Computed values

r2SCAN predicts that an Au1 Ca3 Pd2(110) slab in P4/mmm (4.9-Å-thick slab) has a DOS near E_F (about ±0.2 eV) of 0.409 states/eV per atom.
LC-ωPBE predicts that S substituting for O (next to 2 Al, 1 Mg and 1 Zn) in MgZnAl4O8 in R3m (1 in 16) has a theoretical maximum gap around the Fermi energy of 9.370 eV and a theoretical E_LUMO − E_HOMO of 9.370 eV.
WC predicts that an Ag dopant on a Bi site in tetragonal zircon BVO (1 in every 8 substituted) has an energy of substitution of 5.7 eV.
PBEsol+U predicts that a F6 Ni1 Sr1(11-20) slab in R-3m (10.7-Å-thick slab) has a conduction band minimum below the vacuum level of 7.6 eV.
r2SCAN+D3(BJ)-ATM+SOC predicts that a free-standing 2D crystal of ordered InSe0.5S0.5 in Pmn2_1 (1-layer slab) has an enthalpy of formation of -0.7 eV atom⁻¹.
HSE06 predicts that a neutral Na monovacancy in ordered Cs0.5Na0.5PbBr3 in R3 (40-atom supercell, elemental reference states) (remark: doubtful: it includes the strain energy of another functional's geometry) has a formation energy of 4.0 eV.
HSE06 predicts that a neutral Te monovacancy (3-fold site) in Al1 Cr4 Te8 in F-43m (26-atom supercell, elemental reference states) (remark: doubtful: it includes the strain energy of another functional's geometry) has a formation energy of 1.2 eV.
r2SCAN gives Pt8Au in Immm a V/N of 16 Å³/atom.
MACE-MPA-0 (machine-learned potential) gives a C2 Cs1 Pt1 Rb1(11-20) slab in P3m1 (11.0-Å-thick slab) a surface energy γ of 0.3 J/m2.
PET-OMAD-S (machine-learned potential) gives Cu3 Ta3 Ti1 in P-6m2 an enthalpy of formation of 0.0 eV atom⁻¹.
HISS gives FeZn in P4/mmm a DOS near E_F (about ±0.2 eV) of 0.312 states/eV per atom, a spin polarization near E_F of -36.18 % and a largest single-site spin moment (m_max) of 3.120 Bohr magnetons.
HSE06 gives a Te dopant on an I site in a sheet of Cl1 I2 In1 Pb1 (25% Te-doped) (remark: doubtful) a vacuum work function of 4.8 eV.